| formula | system | method | remark | log10 of an upper bound on the total one-step unimolecular decomposition rate in s⁻¹ (100 °C) | log10 of an upper bound on the total one-step unimolecular decomposition rate in s⁻¹ (200 °C) | log10 of an upper bound on the total one-step unimolecular decomposition rate in s⁻¹ (300 °C) | log10 of an upper bound on the total one-step unimolecular decomposition rate in s⁻¹ (400 °C) | temperature at which an upper bound on the total one-step unimolecular decomposition rate reaches 0.01 s⁻¹ [°C] |
|---|---|---|---|---|---|---|---|---|
| gaseous Ru(cymene)(chd) | 10 Pa in 100 Pa of N2, chd: 1,3-cyclohexadiene, cymene: p-cymene | unimolecular rate theory on PBE0-D3(BJ) | the same calculation in ωB97M-V missed its lab check on main-group rates; faster routes may be missing | -22.6 | -13.5 | -7.5 | -3.4 | 440 |